Simulation summary

Within HSE06-D3(BJ)//r²SCAN+rVV10 with a ωB97M-V cluster correction, the etch step (*O)2SiF2 + HCl(g) + NH3(g) → (*O)SiClF2 + *OH + NH3(g) (HCl breaking the Si-O back bond, with NH3 as the proton's relay) on low-quartz SiO2 (0001) surface covered with geminal silanols at 9.7 OH groups per nm² (A_cell = 1.44 nm²) (remark: not checked against measurements; a better way to the gas may need less) is found to have an energy required to desorb the volatile reaction product of 0.51 eV.